DFT results

* HgGaSbTe in R3m: DFT (r2SCAN) (remark: without LO-TO splitting) highest phonon wavenumber at q = 0 (without LO–TO splitting) 207 cm-1
* RbNa$_2$AgO$_2$ in Pnnm: DFT (PBEsol) (remark: without LO-TO splitting) highest phonon wavenumber at q = 0 (without LO–TO splitting) 564 cm-1
* MoPtAl$_2$ in P4/mmm, ε$_{biax}$ = -3% in the (001) plane: PET-MAD-S 1.6 (machine-learned potential) (remark: without LO-TO splitting) highest phonon wavenumber at q = 0 (without LO–TO splitting) 404 cm-1
* Cs$_2$RbGaF$_6$ in Fm-3m: DFT (PBEsol) (remark: without LO-TO splitting) highest phonon wavenumber at q = 0 (without LO–TO splitting) 515 cm-1
* MgO2 in Pa-3, -4.5% biaxial strain in the (001) plane, other dimensions held: GAM (remark: without LO-TO splitting) highest phonon wavenumber at q = 0 (without LO–TO splitting) 912 cm-1
* V3TiC2Ge2 in P3m1: PET-OMat-S (machine-learned potential) (remark: without LO-TO splitting) highest phonon wavenumber at q = 0 (without LO–TO splitting) 649 cm-1
* Cu$_2$ZnSnSe$_3$Te in Cm, ε$_{biax}$ = -1.2% in the (001) plane: DFT (r2SCAN) (remark: without LO-TO splitting) highest phonon wavenumber at q = 0 (without LO–TO splitting) 223 cm-1
* Ba$_2$NbSnO$_6$ in P4/mmm: hybrid DFT (HSE06) (remark: without LO-TO splitting) highest phonon wavenumber at q = 0 (without LO–TO splitting) 601 cm-1